Computed values

## amorphous InGaZnO4 (cooled at 3 K/ps), O atom (bonded to 2 In, 1 Ga and 1 Zn at 1.95 to 2.29 Å), defect-free, quenched sample 7
LAK on r2SCAN geometries results
remark: such values missed their lab check; a learned potential made the glass
quadrupole coupling C_Q of ¹⁷O: -1.81 MHz